| Crystal | Symmetry | System | Method | Calculated band gap [eV] |
|---|---|---|---|---|
| ordered BaHf0.5Zr0.5O3 | P4/mmm | - | LDA | 3.30 |
| SnF2 | Fm-3m | on the lattice of PbF2 | HSE06@PBE | 4.38 |
| BeZnS2 | P3m1 | - | HSE06@PBE | 4.22 |
| Au2GeO2 | C2/c | - | PW91 | 0.83 |
| K3InCl6 | Fm-3m | at 4.5 GPa | HSE06@PBE | 5.74 |
| Mn2AlSb | P21 | lattice parameters set to Mn2AlAs values | PBE | 0.00 |
| Pd2CoNiO4 | C2/m | - | HSE06 | 0.00 |
| ordered Cd0.5Zn0.5S | Cm | shear strain of +5.4% between the [100] and [010] directions | PBE | 1.48 |